1. Cd3Zn2Te4Se [Cm], pressure: 6 GPa: DFT (PBEsol) CBM effective mass 0.08 m_0
2. C6H18B3Cl6N3Pb3 [R3c]: HSE06+D3(BJ) bulk modulus 12 GPa
3. BaTiBi2 [Cmcm]: DFT (PBEsol) average volume per atom 32.2 Å³ per atom
4. Rb3CrH6 [Fm-3m]: DFT (PBEsol) (remark: without LO-TO splitting) top zone-centre optical mode 1600 cm^-1